When WMoZn₂S₈ (space group P2, monoclinic) is calculated with HSE06 hybrid DFT (remark: doubtful: it includes the strain energy of another functional's geometry), the enthalpy of mixing ΔH_mix from the P2/c end members ZnMoS₄ and ZnWS₄ is 0.094 meV/atom.